Simulation summary

Compound, Symmetry, Functional, Mean atoms-in-molecules (AIM) charge on Lu [e], Mean atoms-in-molecules (AIM) charge on Cu [e], Mean atoms-in-molecules (AIM) charge on Ga [e]
LuCuGa2, Cmcm, DFT (r2SCAN), 1.56, -0.64, -0.46